formula & symmetry & system & expt. & method & remark & result \\
\hline
Al3N2P & Cm & neutral N vacancy (site 1 of 4), 36-atom cell, from the pure elements & - & DFT (LDA) & - & ΔE$_{f}$ 4.42 eV \\
MnCoGe & Pnma, no. 62 & (001)-oriented surface, film thickness 3.5 Å & - & PBEsol+SOC & - & work function φ 4.47 eV \\
Mn2Pt5Zn & Pbam & (100) surface, 8.1 Å film & - & hybrid DFT (HSE06) & - & theoretical bandgap energy 0.00 eV \\
Co$_{4}$PtNi & P6/mmm, no. 191 & (11$\bar{2}$0)-oriented surface, film thickness 4.0 Å & - & DFT (PBEsol) & - & net magnetization 1.42 μB per atom \\
BiSb$_{3}$Te$_{6}$ & Imm2, no. 44 & (100)-oriented surface, film thickness 6.5 Å & - & hybrid DFT (HSE06) & - & work function φ 4.63 eV \\
Pd3Sn & I4/mmm & (100) surface, 8.1 Å film & - & r2SCAN+SOC & doubtful: it includes the strain energy of another functional's geometry & γ$_{surf}$ 1.40 J m-2 \\
MoNi$_{2}$Si$_{3}$ & R3m, no. 160 & Nb substituting for Mo (NbMo), sublattice concentration 1/4 & - & BEEF-vdW & - & density of states N(E) averaged over approximately E$_{F}$ ± 0.4 eV 0.434 states/eV per atom \\
SrZnCl$_{4}$ & I4$_{1}$/a, no. 88 & (001)-oriented surface, film thickness 14.3 Å & - & DFT (r2SCAN) & - & E$_{vac}$ − E$_{VBM}$ 7.92 eV \\
Sc$_{5}$Bi & Cmmm, no. 65 & (010)-oriented surface, film thickness 20.9 Å & - & WC & - & density of states N(E) averaged over approximately E$_{F}$ ± 0.2 eV 1.962 states/eV per atom \\
Ca2Pd2Au3 & C2/m & (001) surface, 12.8 Å film & - & DFT (PBEsol) & - & density of states N(E) averaged over approximately E$_{F}$ ± 0.2 eV 0.373 states/eV per atom \\
ScAgPtO4 & Imma & neutral O vacancy (next to 1 Ag, 1 Pt and 2 Sc), 28-atom cell, from the pure elements & - & DFT (r2SCAN) & - & ΔE$_{f}$ 2.67 eV \\
FeRhNi$_{2}$ & I4/mmm, no. 139 & - & - & PET-OMat-S (machine-learned potential) & without LO-TO splitting & ω$_{max}$(Γ) 249 cm^-1 \\
K2Mo3As3 & P-6m2 & Ta substituting for Mo (site 2 of 2), 1 in 12 & - & BEEF-vdW & - & density of states N(E) averaged over approximately E$_{F}$ ± 0.4 eV 0.494 states/eV per atom \\
Hf4CN & Cmmm & (010) surface, 11.3 Å film & - & DFT (LDA) & doubtful: it includes the strain energy of another functional's geometry & γ$_{surf}$ 2.62 J m-2 \\
ZrSnSe$_{4}$ & Pmn2$_{1}$, no. 31 & two-dimensional (2D) nanosheet, 3 ML & - & rVV10 & - & cleavage energy 0.41 J m-2 \\
Ca$_{2}$Pd$_{6}$Sb$_{3}$ & P$\bar{6}$2m, no. 189 & (10$\bar{1}$0)-oriented surface, film thickness 19.7 Å & - & r2SCAN+rVV10+SOC & doubtful: it includes the strain energy of another functional's geometry & γ$_{surf}$ 0.89 J m-2 \\
Rh$_{8}$Cu & I4/mmm, no. 139 & (110)-oriented surface, film thickness 22.6 Å & - & DFT (PBEsol) & - & γ$_{surf}$ 2.76 J m-2 \\
BaV2F12 & P1 & sheet, 1 layer & - & vdW-DF & - & CBM depth below vacuum 6.78 eV \\
CsInBr$_{3}$ & R$\bar{3}$, no. 148 & (10$\bar{1}$0)-oriented surface, film thickness 9.4 Å & - & DFT (PBEsol) & - & CBM depth below vacuum 4.22 eV \\
Zr$_{2}$NbSb & P4/mmm, no. 123 & - & - & PBEsol+DMFT & - & largest long-lived d-shell local moment in the paramagnetic state 0.122 μ_B; maximum short-time (τ = 0) d-shell moment 1.720 μ_B; quasiparticle mass enhancement factor m*/m$_{b}$ 1.063 \\
Cs4PtO4 & - & (010) film, about 13 Å thick (on the ordered crystal's own axes) & - & BEEF-vdW & - & theoretical bandgap energy 0.00 eV \\
In$_{2}$CS & P$\bar{4}$m2, no. 115 & - & - & DFT (PBEsol) & - & bulk modulus K 86 GPa \\
YMn2Ga2C & P4/mmm & neutral Y_{i} defect, 24 atoms/cell & - & DFT (r2SCAN) & - & max. displacement of host atoms 1.126 Å \\
selenium disulphide & P1, no. 1 & Sb substituting for Se (SbSe) (site 1 of 2), sublattice concentration 1/12 & - & DFT (LDA) & - & theoretical energy separation between the highest filled and lowest empty states 0.251 eV \\
HfAu2Zn & - & (110) film, about 9 Å thick, with Mn for the outermost Hf & - & DFT (r2SCAN) & - & theoretical bandgap energy 0.00 eV \\
Sc$_{4}$GeSe$_{3}$ & I4/mmm, no. 139 & neutral Se vacancy (VSe) (site 2 of 2), simulation box of 32 atoms & - & hybrid DFT (HSE06) & - & density of states N(E) averaged over approximately E$_{F}$ ± 0.4 eV 0.344 states/eV per atom \\
NiAgCu$_{2}$In$_{2}$ & P3m1, no. 156 & Pd substituting for Ag (PdAg), sublattice concentration 1/6 & - & DFT (LDA) & - & density of states N(E) averaged over approximately E$_{F}$ ± 0.4 eV 0.361 states/eV per atom \\
HfTa$_{5}$Ir$_{10}$ & P2/m, no. 10 & - & - & hybrid DFT (HSE06) & - & theoretical bandgap energy 0.00 eV \\
OII-hafnium(IV) oxide & - & - & - & DFT (PBEsol) & - & median optical excitation energy 8.774 eV \\
La$_{5}$RuTe$_{4}$ & I4/m, no. 87 & (001)-oriented surface, film thickness 6.4 Å & - & hybrid DFT (HSE06) & - & work function φ 3.04 eV \\
TiNb$_{5}$Mo$_{4}$Co$_{2}$ & I4mm, no. 107 & - & - & DFT (PBEsol) & - & bulk modulus K 220 GPa \\
Rh & R-3m & (0001) surface, 13.1 Å film & bulk Rh (Fm-3m): band gap = 0 eV (a metal, no gap) & rev-vdW-DF2 & - & theoretical bandgap energy 0.00 eV \\